First-principles data

LiBa₃Ru₂O₉ (P3̄m1), V_{Ba}⁰ center (site 1 of 2), supercell size: 30 atoms
functional: HSE06
DOS near EF (about ±0.4 eV): 0.406 states/eV per atom

Cu₂HgSnSeS₃ (Cm)
functional: r²SCAN
atomic volume: 22.1 Å³/atom

TiMo7 (P4/mmm), neutral Mo vacancy (site 3 of 4), 32-atom cell
functional: r2SCAN+SOC
DOS near EF (about ±0.4 eV): 0.677 states/eV per atom

FrRb4H5 (Immm), O substituting for H (site 1 of 3), 1 in 15
functional: PBEsol
energy of substitution: -1.23 eV

RbTl₃Ta₂S₂Br₁₀ (Pmm2)
functional: PBEsol
remark: doubtful
hole conductivity effective mass (directional harmonic mean): 1.333 m₀

Zn₆S₅Te(100) surface (C2), film thickness 5.8 Å
functional: HISS
CBM depth below vacuum: 3.17 eV

BaAg₂AlSe₄(010) surface (I222), film thickness 10.7 Å
functional: PET-MAD-S 1.6 (machine-learned potential)
remark: doubtful
surface energy σ: 0.41 J/m2

La₂Pd₄AgSb₃ (P4̄m2), V_{Sb}⁰ center (4-fold site), 30-atom cell, chemical potentials of the pure elements
functional: r²SCAN
defect formation energy: 2.93 eV

stannite-type Cu₂HgSiTe₄, Pb_{Cu} center, sublattice concentration 1/10
functional: MS1
calculated E_gap (HOMO-LUMO): 0.000 eV

NbW₃Se₇Te (P3m1)
functional: r2SCAN+D3(BJ)
unit cell dimension a: 3.365 Å
cell length c: 26.19 Å

Hf5ZrC6 (P-3m1), neutral Hf vacancy (site 1 of 3), 36-atom cell
functional: r²SCAN
DOS near EF (about ±0.4 eV): 0.274 states/eV per atom

YPd₂Au₈(100) surface (C2/m), film thickness 14.4 Å
functional: r²SCAN
surface energy σ: 1.16 J/m2